Simulation summary

In3Sn (space group I4/mmm), (100) surface, 9.4 Å film by optPBE-vdW (remark: doubtful) => electronic density of states near the Fermi level (within about 0.2 eV) 0.571 states/eV per atom
PdAgS4(010) (space group P2/c), 7.7 Å slab by vdW-DF-cx => electronic density of states near the Fermi level (within about 0.2 eV) 0.560 states/eV per atom
YPd2Sn2 (space group P4/nmm) by r2SCAN => electronic density of states near the Fermi level (within about 0.2 eV) 0.492 states/eV per atom
TaNb6Mo2(100) (space group C2/m), 14.6 Å slab by r2SCAN => electronic density of states near the Fermi level (within about 0.2 eV) 1.003 states/eV per atom
ScZrP2(11-20) (space group R-3m), 5.5 Å slab by HSE06 => electronic density of states near the Fermi level (within about 0.2 eV) 0.264 states/eV per atom
Ca2In2Bi3(110) (space group C2/m), 8.7 Å slab by r²SCAN+D3(BJ)+SOC => electronic density of states near the Fermi level (within about 0.2 eV) 0.527 states/eV per atom
CaCuO2 (space group Cmcm) by HSE06 => electronic density of states near the Fermi level (within about 0.2 eV) 0.128 states/eV per atom
anti-CdCl2-type Y2C(11-20), 10.7 Å slab by r2SCAN => electronic density of states near the Fermi level (within about 0.2 eV) 0.818 states/eV per atom
YIrBi (space group P-62m), (10-10) surface, 19.7 Å film by MS0 => electronic density of states near the Fermi level (within about 0.2 eV) 0.521 states/eV per atom
Ba4InO, (001)-oriented film, roughly 9 angstroms thick, using the ordered phase's crystallographic axes by rev-vdW-DF2 => electronic density of states near the Fermi level (within about 0.2 eV) 1.195 states/eV per atom
perovskite CaCrO3(001), 7.8 Å slab by r²SCAN+rVV10 (remark: not the ground state) => electronic density of states near the Fermi level (within about 0.2 eV) 0.353 states/eV per atom, spin polarization near the Fermi level 100 %, maximum spin magnetic moment on a single atom 2.186 Bohr magnetons
YNiSiN(100) (space group P4/nmm), 9.0 Å slab by PBEsol => electronic density of states near the Fermi level (within about 0.2 eV) 0.562 states/eV per atom